DFT results

1. polar orthorhombic ZrO2 (space group Pca2₁), stress-free, lowest unconstrained path found for polarization reversal in 32 formula units: LDA (remark: not checked against measurements; its saddle is one of uniform reversal) switching barrier 38.3 meV per formula unit
2. polar orthorhombic (Pca21) HfO2 with Al on 3.12% of the cation sites and Ta on 3.12% of the cation sites, fully relaxed, one Hf30AlTaO64 SQS, uniform shift-across (SA) switching path through Pbcm, O passing through the cation planes: r²SCAN+rVV10 (remark: not checked against measurements) switching barrier 162.3 meV per formula unit, energy of the reversed state relative to the start, with the dopants left in place -1.8 meV per formula unit, spontaneous polarization (half the charge switched along c) 70.8 μC/cm²